Q: What does vdW-DF3-opt1 give for the (100) surface of LiZnPO4 in I-4 (7.1 Å film)?
A: The valence band maximum below the vacuum level is 7.75 eV.

Q: What does LDA give for neutral V_Cu (site 3 of 3) in Mg2ScCu9 in C2/m, monoclinic (36 atoms per supercell, pure elements as reference) (remark: doubtful: it includes the strain energy of another functional's geometry)?
A: The E_form is 1.26 eV.

Q: What does HSE06 give for Cd substituting for Sb in Pt5SnSb in P4/mmm (1 in 4)?
A: The electronic density of states near the Fermi level (within about 0.4 eV) is 0.195 states/eV per atom.

Task: estimate the HISS result for the (001) surface of EuIrSn2 in Cmcm (11.2 Å film).
Answer: electronic density of states near the Fermi level (within about 0.2 eV) 0.391 states/eV per atom, electron spin polarization in an energy window around E_F 9.60 % and largest atomic spin magnetic moment 6.958 μ_B

Q: What does HSE06 give for a RuCo2Ni3Al6(100) slab in P2/m, monoclinic (6.0 Å thick)?
A: The electronic density of states near the Fermi level (within about 0.2 eV) is 0.205 states/eV per atom, the electron spin polarization in an energy window around E_F is 23.75 % and the largest atomic spin magnetic moment is 1.728 μ_B.

Task: estimate the PBEsol result for a 2D form of HfPt2S3Se3 (remark: doubtful).
Answer: electron affinity (EA) 4.94 eV

Task: estimate the mBEEF result for Ga_Cd in CdInSbSe in R3m, rhombohedral (1 in every 7 substituted) (remark: doubtful: it includes the strain energy of another functional's geometry).
Answer: substitution energy E_sub 1.04 eV

Q: What does r²SCAN+rVV10 give for neutral Au_As (site 1 of 2) in Sr8AuAs5 in I-4, tetragonal (28 atoms per supercell, pure elements as reference) (remark: doubtful: it includes the strain energy of another functional's geometry)?
A: The E_form is 2.37 eV.